First-principles data

When a Sc-on-Hf substitution in monoclinic HfO$_{2}$ [P2$_{1}$/c, #14] (in the q = -1 charge state) is calculated with HSE06, the radial distance R of the 2 nearest O atoms from Sc is 2.06 Å, the harmonic scandium–oxygen stretch constant for the 2 closest oxygen atoms is 4.1 eV/Å², the Sc–O distance (3rd nearest O atom) is 2.14 Å, the Sc–O stretching force constant for the 3rd nearest O atom is 2.2 eV/Å², the 4th shortest Sc–O interatomic distance is 2.17 Å and the k$_{stretch}$(Sc–O) for the 4th nearest O is 1.5 eV/Å².